DFT results

At the DFT (LDA) level, CsCuC2 (space group P4/mmm) shows a calculated band gap of 1.37 eV. According to DFT (r2SCAN), Hg2Li2RbCsTe4 (space group Cmm2) (remark: doubtful) has an electron effective mass of 0.41 mₑ. According to rMS-RPBEl, Cs3TeO4F (space group P-43m) (+3% biaxial strain in the (111) plane, other dimensions held) has a strain-induced change in total energy of 3.658 meV/atom and an average in-plane normal stress (+ tensile, − compressive) of 0.725 GPa. According to DFT (r2SCAN), TaPd3 intermetallic (space group Pmmn) (remark: without LO-TO splitting) has a maximum zone-center phonon frequency (no LO-TO splitting) of 225 cm-1.